Calculated properties

Task: estimate the DFT-PBEsol result for AlBP2 (space group R3m, no. 160) (at 4.5 GPa).
Answer: unit-cell parameter a 3.452 Å, unit cell dimension c 17.70 Å, crystallographic density Dx 2.720 g/cm^3, mean nearest-neighbor separation 2.054 Å and average Al-site bond length (4 nearest neighbors) 2.266 Å

Task: estimate the revTPSS result for Ru2Ni2CuAl5 (space group P2/m, no. 10) (uniaxial strain ε = -2.4% along [001]).
Answer: DOS within ~0.2 eV of EF 0.352 states/eV per atom

Task: estimate the DFT-PBE result for ordered CuSn0.5Si0.25Ge0.25O3 (space group R3, no. 146).
Answer: crystallographic density Dx 6.242 g/cm^3, mean nearest-neighbor separation 1.934 Å, unit-cell parameter a 5.133 Å, unit cell dimension c 27.44 Å and average Cu-site bond length (3 nearest neighbors) 2.048 Å

Task: estimate the DFT-PBE result for ordered Hg0.25Zn0.75S (space group P3m1, no. 156) (biaxially strained by +0.75% in the (0001) plane) (remark: doubtful).
Answer: relative permittivity εr (electronic contribution, averaged over directions) 6.935 and n∞ (orientational average) 2.633

Task: estimate the DFT-PBEsol result for ordered Zr0.75Hf0.25O2 (space group P-4m2, no. 115) (biaxially strained by -1.5% in the (110) plane).
Answer: lattice strain Δd/d0 of the (110) planes 0.603 %

Task: estimate the PET-OMat-S (machine-learned potential) result for NbVN2 (space group Pmm2, no. 25).
Answer: mean atomic volume 9.9 Å3/atom

Q: What does mBJ give for SrPbHf2O6 (space group Pmm2, no. 25)?
A: The calculated bandgap energy is 4.39 eV.

Q: What does DFT (r2SCAN) give for Lu4AlNbO10 (space group Cc, no. 9) (-3.6% biaxial strain in (100), no Poisson relaxation) (remark: doubtful)?
A: The conduction-band effective mass is 5.16 m_e.